Calculated properties

ErVC2 (space group No. 166); SevenNet-0 (machine-learned potential); minimum optical phonon frequency ω_min at the Γ point (imaginary modes negative): 96.17 1/cm